Task: estimate the r2SCAN+U+rVV10 result for Cu3FeGaRh3O9 in P3m1, No. 156.
Answer: formation energy with respect to competing phases 30 meV atom⁻¹

Task: estimate the r2SCAN result for the (11-26) surface of Be4BC2N in R-3m, No. 166.
Answer: γ_surf 0.90 J/m^2